monoclinic ordered TaZrS<sub>3</sub>Te<sub>0.5</sub>Se<sub>0.5</sub> in Cm was studied in PET-OMAD-S (machine-learned potential), where its E<sub>f</sub> equals -1.2 eV/atom.
Ti2ZrRuN4 in P-6m2 was studied in DFT-PBEsol (remark: without LO-TO splitting), where its highest-frequency Γ mode without LO–TO splitting equals 572 cm^-1.
Within PBEsol+DMFT, monoclinic Ni<sub>3</sub>AgSn<sub>3</sub> in Cm is found to have a calculated bandgap energy of 0.0 eV.
hexagonal TiS<sub>2</sub> in P6<sub>3</sub>mc was studied in hybrid DFT (HSE06), where its calculated direct gap E<sub>g</sub>,dir equals 1.154 eV and its orientationally averaged effective hole mass (harmonic average) equals 0.254 mₑ.
monoclinic ordered WSe<sub>0.5</sub>Te<sub>1.5</sub> in Pm (+0.75% biaxial strain in the (001) plane) was studied in HSE06+D3(BJ), where its mean density of states in a window of roughly ±0.2 eV centred on E<sub>F</sub> equals 0.107 states/eV per atom.
Within DFT-PBEsol, cubic MnCo<sub>2</sub>Al in Fm-3m (+1.6% biaxial strain in the (110) plane, other dimensions held) is found to have a calculated bandgap energy of 0.0 eV.
CsVCl6 in F-43m was studied in WC (remark: doubtful: it includes the strain energy of another functional's geometry), where its E<sub>f</sub> equals -1.3 eV/atom.
Within hybrid DFT (HSE06), triclinic ordered Sr<sub>0.5</sub>Ca<sub>0.5</sub>Mg<sub>2</sub>Al<sub>2</sub>N<sub>4</sub> in P1 (+2.25% biaxial strain in the (001) plane, other dimensions held) is found to have a calculated bandgap energy of 3.3 eV.
trigonal Hf<sub>2</sub>MoSe<sub>3</sub>Te<sub>3</sub> in P3m1 was studied in DFT (r2SCAN) (remark: doubtful: it includes the strain energy of another functional's geometry), where its E<sub>f</sub> equals -0.9 eV/atom.
Within PBEsol+DMFT, FeZn2Ag in P4/mmm is found to have a largest screened d-shell local moment in the paramagnetic phase of 1.759 Bohr magnetons and a largest equal-time local magnetic moment of any d shell of 2.227 Bohr magnetons.
Within DFT (LDA), orthorhombic Pb<sub>2</sub>GeHgTe<sub>4</sub> in Cmmm is found to have a mean atomic volume of 30 Å³/atom.
cubic Ca<sub>2</sub>ZrPdO<sub>6</sub> in Fm-3m (on the lattice of Ba2ZrPdO6) was studied in hybrid DFT (HSE06), where its average nearest-neighbor distance equals 2.182 Å and its average distance from the Ca site to its 12 nearest neighbors equals 2.883 Å.
Within DFT-PBEsol, cubic PbSrInSbO<sub>6</sub> in F-43m is found to have a lowest ω<sub>opt</sub>(Γ) (< 0 if imaginary) of -181.0 cm^-1, an average ε<sub>∞</sub> of 5.237, an orientationally averaged refractive index in the long-wavelength limit of 2.288 and an extraordinary minus ordinary refractive index of 0.000.
Within vdW-DF-cx, rhombohedral AgCu in R-3m (-0.75% uniaxial strain along [0001]) is found to have a mean density of states in a window of roughly ±0.2 eV centred on E<sub>F</sub> of 0.284 states/eV per atom, a mean magnitude of the group velocity on the Fermi surface of 12.23 10⁵ m/s, an E<sub>strain</sub> of 0.482 meV per atom and a uniaxial normal stress (compression negative) of -1.331 GPa.
rhombohedral KTlI<sub>2</sub> in R-3m was studied in N12, where its calculated bandgap energy equals 3.0 eV.
Within DFT (r2SCAN), Mn2AuCuN in P4/mmm is found to have a mean density of states in a window of roughly ±0.4 eV centred on E<sub>F</sub> of 0.319 states/eV per atom and a highest spin moment of any atom of 3.805 Bohr magnetons.